Simulation summary

- Ba1 Mg1 (101) [P4/mmm], 12.1 Å thick layer: PET-OMat-S (machine-learned potential) surface energy 0.30 J/m²
- Ga1 Ru4 Y5 (110) [P4/mmm], 9.6 Å thick layer: PET-OMAD-S (machine-learned potential) surface energy 1.45 J/m²
- In1 Se4 Sn3 (110) [P4/mmm], 5.9 Å thick layer: HSE06 (remark: doubtful: it includes the strain energy of another functional's geometry) surface energy 0.08 J/m²
- Nb1 Ta2 W3 (010) [Cmmm], 20.4 Å thick layer: r²SCAN+D3(BJ) (remark: doubtful: it includes the strain energy of another functional's geometry) surface energy 3.49 J/m²
- BaRhZn2 [R3m], (11-20) surface, 4.4 Å film: HSE06 (remark: doubtful: it includes the strain energy of another functional's geometry) surface energy 0.61 J/m²
- Co1 Ge1 Mg1 Ru1 (110) [F-43m], 18.8 Å thick layer: HSE06 (remark: doubtful: it includes the strain energy of another functional's geometry) surface energy 1.86 J/m²
- B1 Rh2 Zn1 (110) [Cmcm], 13.9 Å thick layer: PBEsol surface energy 2.32 J/m²
- KCuS [Pnma], (001) surface, 9.3 Å film: r²SCAN+D3(BJ)-ATM surface energy 0.47 J/m²
- MnP-type tungsten monophosphide (110) [Pnma], 7.0 Å thick layer: r2SCAN surface energy 2.35 J/m²
- C2 Ta1 V1 (100) [C2/m], 19.4 Å thick layer: vdW-DF (remark: doubtful: it includes the strain energy of another functional's geometry) surface energy 1.34 J/m²
- rock-salt lead polonide (001), 13.1 Å thick layer: WC (remark: doubtful: it includes the strain energy of another functional's geometry) surface energy 0.20 J/m²
- Mg2 Pb3 S3 Se2 (11-20) [R-3m], 4.0 Å thick layer: r2SCAN surface energy 0.22 J/m²
- Pt3In [P63/mmc], (0001) surface, 9.2 Å film: r²SCAN+rVV10 surface energy 1.79 J/m²
- Al1 Au2 (010) [Cmc2_1], 4.4 Å thick layer: PBEsol surface energy 1.21 J/m²
- BaSi2 [P6/mmm], (10-11) surface, 14.5 Å film: OFR2 (remark: doubtful: it includes the strain energy of another functional's geometry) surface energy 0.39 J/m²
- Cl3 Fr1 Tl1 (110) [Fm-3m], 7.8 Å thick layer: r2SCAN surface energy 0.13 J/m²
- As1 Bi3 Se3 (010) [P2_1/m], 6.3 Å thick layer: LDA (remark: doubtful: it includes the strain energy of another functional's geometry) surface energy 0.68 J/m²
- Ba1 La3 (11-20) [R-3m], 11.2 Å thick layer: r²SCAN+SOC (remark: doubtful: it includes the strain energy of another functional's geometry) surface energy 0.62 J/m²
- C2 Ge1 Nb4 Sb1 (11-20) [P-6m2], 4.9 Å thick layer: PET-OMAD-S (machine-learned potential) surface energy 2.17 J/m²
- Fr1 I3 Zn1 (010) [Cmc2_1], 7.4 Å thick layer: r2SCAN surface energy 0.06 J/m²
- cadmium diarsenide (001) [P4_12_12], 5.1 Å thick layer: r²SCAN+D3(BJ) surface energy 0.48 J/m²
- Cu5 Mg1 (100) [C2/m], 7.8 Å thick layer: WC (remark: doubtful: it includes the strain energy of another functional's geometry) surface energy 2.17 J/m²
- Ta5W [P4/mmm], (101) surface, 12.4 Å film: r2SCAN surface energy 3.03 J/m²
- Ca2 O3 Sr1 (10-10) [P-3m1], 9.0 Å thick layer: MACE-MPA-0+D3(BJ) (machine-learned potential) surface energy 2.15 J/m²
- Bi2 Mg1 Sr2 (110) [Cmc2_1], 14.1 Å thick layer: optB88-vdW (remark: doubtful: it includes the strain energy of another functional's geometry) surface energy 0.88 J/m²
- BaPt2GeBi [P21/m], (100) surface, 19.1 Å film: HSE06 (remark: doubtful: it includes the strain energy of another functional's geometry) surface energy 0.65 J/m²
- Co1 Pd1 Zr4 (101) [P4/mcc], 8.3 Å thick layer: optPBE-vdW (remark: doubtful: it includes the strain energy of another functional's geometry) surface energy 1.80 J/m²
- Ba2AgO4 [I4/mmm], (001) surface, 12.9 Å film: r2SCAN surface energy 0.51 J/m²
- Mo1 O6 Rh2 (001) [P4_2/mnm], 9.0 Å thick layer: PET-OMat-S (machine-learned potential) surface energy 1.51 J/m²
- Mn2AlSi [I4/mmm], (100) surface, 3.7 Å film: AM05 (remark: doubtful: it includes the strain energy of another functional's geometry) surface energy 2.15 J/m²
- distrontium stannate (110) [Cmce], 10.4 Å thick layer: MACE-MPA-0 (machine-learned potential) surface energy 1.14 J/m²
- Ni2 Y3 Zn1 (101) [P4/mmm], 9.7 Å thick layer: PET-OMat-S (machine-learned potential) surface energy 1.26 J/m²